First-principles data

compound, case, theory, remark, result
AlH(N(CH3)2)2 adsorbed on Al-terminated NiAl(100), -, rev-vdW-DF2, this method missed its lab check, "surface binding energy of the adsorbate, E_b (negative if bound) -3.45 eV; E_f (vs. Al(s), CH₄(g), NH₃(g), H₂(g)) 0.21 eV"
Ru(CO)₄ on CO-precovered Ru(0001) (7.9 CO/nm²), 1.02 nm² of surface per periodic cell, rev-vdW-DF2, this method missed its lab check on clean surfaces; a ligand is bound by another atom than usual, "surface binding energy of the adsorbate, E_b (negative if bound) -3.51 eV"
N₂H₄ on (CH₃)₃CN-precovered Mo(110) (2.9 (CH₃)₃CN/nm²), 1.75 nm² of surface per periodic cell, optB88-vdW//rev-vdW-DF2, the same calculation in rev-vdW-DF2 missed its lab check on clean surfaces, "surface binding energy of the adsorbate, E_b (negative if bound) -1.16 eV"
"H₂ adsorbate on a fluorinated wurtzite-type ZnO(101̄0) slab, 11.9 F atoms/nm²", "molecular adsorption, coverage 0.75 nm⁻²", r2SCAN+rVV10 in VASP, "not checked against measurements; the surface is metastable, as it has a lower form", "adsorption energy, negative when adsorption is favourable -0.09 eV"
Al(CH3CH(CH2)CH3)2(hfac) adsorbed on Al/Cu-terminated θ-CuAl2(101), hfac: hexafluoroacetylacetonate, optB88-vdW//rev-vdW-DF2, the same calculation in rev-vdW-DF2 missed its lab check; the surface itself rearranges, "surface binding energy of the adsorbate, E_b (negative if bound) -2.16 eV; energy of formation from Al(s), CH₄(g), H₂O(g), HF(g) and H₂(g) 10.32 eV"
Ru(EtCp)2 adsorbed on bare β-Si3N4(0001), "molecular adsorption, coverage 0.67 nm⁻²", HSE06-D3//r2SCAN+rVV10, "not checked against measurements; partly dissociated, with a bond stretched by over 18%; the surface is metastable, as it has a lower form", "adsorption energy, negative when adsorption is favourable -3.76 eV"
Co(CO)₃(NO) adsorbed on the Si-terminated CoSi₂(111) surface pre-covered by 5.4 I nm⁻², 1.12 nm² of surface per periodic cell, optB88-vdW//rev-vdW-DF2, the same calculation in rev-vdW-DF2 missed its lab check on clean surfaces, "surface binding energy of the adsorbate, E_b (negative if bound) -0.44 eV; adsorption energy relative to that on the clean surface (positive = destabilized) 0.07 eV"
Br* on Si-terminated TaSi₂(101̄2) with Cl preadsorbed at a coverage of 3.9 nm⁻², 1.53 nm² of surface per periodic cell, optB88-vdW//rev-vdW-DF2, the same calculation in rev-vdW-DF2 missed its lab check on clean surfaces, "surface binding energy of the adsorbate, E_b (negative if bound) -3.06 eV; adsorption energy relative to that on the clean surface (positive = destabilized) 0.05 eV"
"ZrCl₄ adsorption on the bare tetragonal-phase SrTiO₃(001) slab, SrO termination", "molecular adsorption, coverage 0.83 nm⁻²", r2SCAN+rVV10, not checked against measurements; the real surface's reconstruction is left out; a bond of the surface opens, "adsorption energy, negative when adsorption is favourable -4.58 eV"
I atom adsorbed on Rh(111) at a CH₂CHCH₂ precoverage of 3.0 nm⁻², 1.01 nm² of surface per periodic cell, r2SCAN+rVV10//rev-vdW-DF2, the same calculation in rev-vdW-DF2 missed its lab check on clean surfaces; the slab's lower magnetic state isn't used, "surface binding energy of the adsorbate, E_b (negative if bound) -3.54 eV; adsorption energy relative to that on the clean surface (positive = destabilized) 0.08 eV"
SiH₄ adsorbed on the Si-terminated NbSi₂(101̄2) surface pre-covered by 5.2 I nm⁻², 1.53 nm² of surface per periodic cell, RPBE//rev-vdW-DF2, "the same calculation in rev-vdW-DF2 missed its lab check on clean surfaces; the layer rearranges into a higher form than its reference, and a lower one may exist", "surface binding energy of the adsorbate, E_b (negative if bound) 0.31 eV"
HBr on the As-dimer-terminated GaAs(100)-(2×2) surface with one H on each dimer, "molecular adsorption, coverage 0.78 nm⁻²", HSE06-D3//r2SCAN+rVV10, not checked against measurements, "adsorption energy, negative when adsorption is favourable -0.46 eV"
SiI₂ adsorbed on the Si-terminated Mo₃Si(110) surface pre-covered by 5.9 O nm⁻², 1.35 nm² of surface per periodic cell, optB88-vdW//rev-vdW-DF2, "the same calculation in rev-vdW-DF2 missed its lab check on clean surfaces; the layer rearranges into a higher form than its reference, and a lower one may exist; an adsorbed state may be short-lived", "surface binding energy of the adsorbate, E_b (negative if bound) -2.29 eV; adsorption energy relative to that on the clean surface (positive = destabilized) 0.61 eV"
"adsorbed H₂O₂ on hydroxylated bixbyite-type In₂O₃(111), 3.4 bridging OH/nm²", "molecular adsorption, coverage 0.56 nm⁻²", HSE06-D3//r2SCAN+rVV10, not checked against measurements, "adsorption energy, negative when adsorption is favourable -1.41 eV"
"SiMe3Cl adsorbed on Si(111), with one OH on each top Si atom", "coverage 0.87 per nm², intact", RPBE-D3//r2SCAN+rVV10, not checked against measurements; an idealized termination, "adsorption energy, negative when adsorption is favourable -0.41 eV"
"BCl₃ on F/H-terminated GaN(101̄0) (one F atop every surface Ga, one H atop every surface N)", "molecular adsorption, coverage 1.01 nm⁻²", ωB97M-V//r2SCAN+rVV10, "not checked against measurements; at best metastable, as a reacted form is lower in r2SCAN+rVV10", "adsorption energy, negative when adsorption is favourable -0.57 eV"
chd adsorbed on Si/Ti-terminated Ti5Si3(0001), "chd: 1,3-cyclohexadiene", RPBE//rev-vdW-DF2, the same calculation in rev-vdW-DF2 missed its lab check; the program warned about an electronic state, "surface binding energy of the adsorbate, E_b (negative if bound) -0.91 eV; ΔE_f [CH₄(g)/H₂(g) reference] 6.35 eV"
CF₄* on Pt(111), -, optB88-vdW//rev-vdW-DF2, the same calculation in rev-vdW-DF2 missed its lab check, "surface binding energy of the adsorbate, E_b (negative if bound) -0.24 eV; formation energy taking HF(g), CH₄(g) and H₂(g) as reference states 2.22 eV"
"atomic N adsorbed on TiN(111), with a full layer of F in the places of the next N", 1.08/nm² coverage, vdW-DF2, not checked against measurements; an idealized termination; a bond of the surface opens, "adsorption energy, negative when adsorption is favourable -6.13 eV; E_ad referenced to 0.5 N₂ -1.02 eV"
ZrCp2Cl2 adsorbed on Al-terminated D023-ZrAl3(110), -, optB88-vdW//rev-vdW-DF2, the same calculation in rev-vdW-DF2 missed its lab check, "surface binding energy of the adsorbate, E_b (negative if bound) -1.10 eV; E_f (vs. Zr(s), CH₄(g), HCl(g), H₂(g)) 5.20 eV"
Al(C₂H₅)₂Cl surface species on a Ni₂Al₃(101̄1) slab with aluminum termination, -, RPBE//rev-vdW-DF2, the same calculation in rev-vdW-DF2 missed its lab check, "surface binding energy of the adsorbate, E_b (negative if bound) -0.88 eV; E_f (vs. Al(s), CH₄(g), HCl(g), H₂(g)) 1.26 eV"
TiCl₄ on Si-terminated C54 TiSi₂(111) with preadsorbed CH₃ (8.8 nm⁻²), 1.36 nm² of surface per periodic cell, r2SCAN+rVV10//rev-vdW-DF2, the same calculation in rev-vdW-DF2 missed its lab check on clean surfaces; the surface itself rearranges; an adsorbed state may be short-lived; may include a further rebuilding of the surface, "surface binding energy of the adsorbate, E_b (negative if bound) -0.58 eV"
"C₂H₄ adsorbed on germanium (100)-(2×1) with one OH and one H on every dimer, the OH groups lined up on the same side of the row", "molecular adsorption, coverage 0.78 nm⁻²", HSE06-D3//r2SCAN+rVV10, "not checked against measurements; at best metastable, as a reacted form is lower in r2SCAN+rVV10", "adsorption energy, negative when adsorption is favourable -0.33 eV"
TaBr5 adsorbed on Al-terminated Al3Ta(110) precovered with 5.0 C2H5 per nm², 1.4 nm² cell, RPBE//rev-vdW-DF2, the same calculation in rev-vdW-DF2 missed its lab check on clean surfaces, "surface binding energy of the adsorbate, E_b (negative if bound) 0.37 eV"